{"formula": "bixbyite indium oxide", "sg": "Ia3̄, #206", "case": "Ti_{In}–Zn_{In} complex, charge +1, spin 1/2, on the In site with 6 O at a mean 2.19 Å and the In site with 6 O at a mean 2.19 Å, about C1 symmetry, nucleus: In with 6 O at 2.12 to 2.29 Å, 4.79 Å from the atom with the most spin", "xc": "hybrid DFT (HSE06)", "remark": "a lower, rearranged state exists", "CQ(¹¹⁵In) [MHz]": -117, "asymmetry parameter of the electric-field-gradient (EFG) tensor": 0.61, "∫(ρ↑ − ρ↓) dV over the atom's Voronoi cell [electrons]": 0.000, "s-projected spin magnetization within the atom's PAW sphere [electrons]": -0.002, "d-orbital spin population in the atom's PAW sphere [electrons]": 0.002}